InGaS2Te [#44] by PET-MAD-S 1.6 (machine-learned potential) -> bulk modulus 24 GPa
MnZr2MoB8 [Pmmm] by PET-OMat-S (machine-learned potential) -> bulk modulus 248 GPa